Simulation summary

PBEsol predicts that Ta2CN in P-6m2 has a density of states within about 0.4 eV of the Fermi level of 0.495 states/eV per atom.
r2SCAN gives V3Ag2 in I4/mmm a density of states within about 0.4 eV of the Fermi level of 0.771 states/eV per atom.
OFR2 gives O substituting for Se (site 3 of 4) in TaSe2 in P-6m2 (12.5% O) a density of states within about 0.4 eV of the Fermi level of 0.648 states/eV per atom.
HSE06 gives Cd on the Pd site (11-fold site) in ZrPd6Si4 in P-6m2 (1 in 36) a density of states within about 0.4 eV of the Fermi level of 0.298 states/eV per atom.
HISS predicts that a neutral missing Si atom in Ni5Si3 in P63/mcm (32-atom cell) (remark: doubtful: the average over energy may be far from the value at the Fermi level itself, and can even change the other way) has a density of states within about 0.4 eV of the Fermi level of 0.238 states/eV per atom.
PBEsol gives SrRu2GeAs in I4mm a density of states within about 0.4 eV of the Fermi level of 0.498 states/eV per atom.
HSE06 predicts that a neutral missing Pt atom in CaPt4Ag in F-43m (24-atom cell) has a density of states within about 0.4 eV of the Fermi level of 0.432 states/eV per atom.
sX-LDA gives a neutral missing Ag atom in Ba2Mg3Ag in R-3m (24-atom cell) a density of states within about 0.4 eV of the Fermi level of 0.818 states/eV per atom.
HSE06 predicts that V3W5 in Im-3m has a density of states within about 0.4 eV of the Fermi level of 0.503 states/eV per atom.
mBEEF gives FeCoPd6 in P4/mmm a density of states within about 0.4 eV of the Fermi level of 0.872 states/eV per atom, a spin polarisation near the Fermi level of -53.35 % and a largest spin moment on one atom of 3.512 μB.
HISS gives Tl substituting for Al in Zr2AgAl in P4/mmm (1 in 8) a density of states within about 0.4 eV of the Fermi level of 0.625 states/eV per atom.
MS-PBEl gives a neutral Ca-on-Sn antisite in Ca3Al4Sn2 in P31m (54-atom cell) a density of states within about 0.4 eV of the Fermi level of 0.346 states/eV per atom.
BLYP gives Co on the Cu site in Ni3CuAl4 in Pmmm (1 in 4) a density of states within about 0.4 eV of the Fermi level of 0.377 states/eV per atom.
r2SCAN gives Zr4GaN2S in P-6m2 a density of states within about 0.4 eV of the Fermi level of 0.389 states/eV per atom.
HSE06 gives neutral Ga on the N site in Ti4CuGaN2 in P-6m2 (32-atom cell) a density of states within about 0.4 eV of the Fermi level of 0.422 states/eV per atom.
r2SCAN predicts that CrRhPt4 in Cm has a density of states within about 0.4 eV of the Fermi level of 1.216 states/eV per atom, a spin polarisation near the Fermi level of 36.97 % and a largest spin moment on one atom of 2.943 μB.